Task: estimate the r²SCAN+rVV10 result for a 4-atom Nb cluster supported on H-covered Ru(0001) (one full layer of H, all in fcc hollows) (most stable configuration found, no reaction with the surface) (remark: this method missed its lab check; a larger cell may hold a lower, longer shape; rests on an intact structure that is metastable against reacting with the surface).
Answer: binding energy per atom relative to isolated adatoms (positive = bound) 0.10 eV, energy to remove one atom from the cluster as an isolated adatom 0.50 eV, ΔE per atom relative to bulk metal 1.45 eV, cluster binding energy per atom with respect to atoms in vacuum (> 0 if bound) 5.31 eV and dissociation energy into adsorbed 2-atom and 2-atom clusters 1.31 eV

Q: What does HSE06+D3(BJ)//r²SCAN+rVV10 give for a 4-atom Zn cluster on monolayer MoTe2 (lowest form found, unreacted with the surface) (remark: the same calculation in r2SCAN+rVV10 missed its lab check)?
A: The binding energy per atom relative to isolated adatoms (positive = bound) is 0.08 eV, the cluster binding energy per atom with respect to atoms in vacuum (> 0 if bound) is 0.55 eV and the dissociation energy into adsorbed 2-atom and 2-atom clusters is 0.54 eV.

Q: What does DFT (PBEsol) give for a cluster of 3 Nb atoms on the bare RuO2(110) surface (putative global minimum, including any reaction with the surface) (remark: the same calculation in r2SCAN+rVV10 missed its lab check; it reacts with the surface, and a lower structure may well be missing; the slab's magnetism may be an artefact)?
A: The binding energy per atom relative to isolated adatoms (positive = bound) is -0.42 eV and the ΔE per atom relative to bulk metal is -2.34 eV.

Task: estimate the r²SCAN+rVV10 result for a 4-atom Nb cluster on bare wurtzite ZnO(10-10) (lowest form found, unreacted with the surface) (remark: this method missed its lab check; rests on an intact structure that is metastable against reacting with the surface; the flat form isn't level).
Answer: binding energy per atom relative to isolated adatoms (positive = bound) 1.39 eV, energy to remove one atom from the cluster as an isolated adatom 1.60 eV, ΔE per atom relative to bulk metal 1.94 eV, cluster binding energy per atom with respect to atoms in vacuum (> 0 if bound) 4.82 eV and dissociation energy into adsorbed 2-atom and 2-atom clusters 1.26 eV

Q: What does HSE06+D3(BJ)//r²SCAN+rVV10 give for SiO2(101)-supported Ta_4 (α-cristobalite phase, 2.4 –OSiMe3 and 2.4 –OH per nm² of surface) (most stable configuration found, no reaction with the surface) (remark: the same calculation in r2SCAN+rVV10 missed its lab check; an atom lies within the surface; may include a change of the surface itself; includes the cost of raising sunken adatoms to the surface; rests on an intact structure that is metastable against reacting with the surface)?
A: The binding energy per atom relative to isolated adatoms (positive = bound) is 3.39 eV.

Task: estimate the DFT (PBEsol) result for a cluster of 3 Rh atoms on the bare IrO2(110) surface (most stable configuration found, no reaction with the surface) (remark: the same calculation in r2SCAN+rVV10 missed its lab check; may include a change of the surface itself; a much lower form may have been missed; the heaped form may be barely stable, or a saddle; the thin slab distorts).
Answer: binding energy per atom relative to isolated adatoms (positive = bound) 0.75 eV, energy to remove one atom from the cluster as an isolated adatom 0.78 eV, ΔE per atom relative to bulk metal 1.65 eV and cluster binding energy per atom with respect to atoms in vacuum (> 0 if bound) 5.03 eV

Q: What does DFT (PBEsol) give for a 4-atom Fe cluster on the β-Si3N4(10-10) surface terminated by 4.5 NH2 and 4.5 NH per nm² (most stable configuration found, no reaction with the surface) (remark: the same calculation in r2SCAN+rVV10 missed its lab check; may include a change of the surface itself; an atom lies within the surface; rests on an intact structure that is metastable against reacting with the surface)?
A: The binding energy per atom relative to isolated adatoms (positive = bound) is 2.05 eV and the energy to remove one atom from the cluster as an isolated adatom is 2.78 eV.

Task: estimate the DFT (PBEsol) result for Mn ad-cluster of 5 atoms on Al(111) (most stable configuration found, no reaction with the surface) (remark: the same calculation in r2SCAN+rVV10 missed its lab check; rests on an intact structure that is metastable against reacting with the surface).
Answer: binding energy per atom relative to isolated adatoms (positive = bound) 0.78 eV, energy to remove one atom from the cluster as an isolated adatom 1.18 eV, cluster binding energy per atom with respect to atoms in vacuum (> 0 if bound) 3.29 eV and dissociation energy into adsorbed 3-atom and 2-atom clusters 1.17 eV